Calculated properties

V4N3 in I4/mmm; HISS; density of electronic states g(E) within roughly 0.2 eV on either side of the Fermi level: 0.189 states/eV per atom
ordered Ba0.25Sr0.75Al2 in P3m1; rev-vdW-DF2 (remark: doubtful: it includes the strain energy of another functional's geometry); E_form: -0.28 eV/atom